First-principles data

formula, symmetry, functional, volume [Å³ per atom]
YSc2InN4, I-4m2, r²SCAN+D3(BJ), 12.4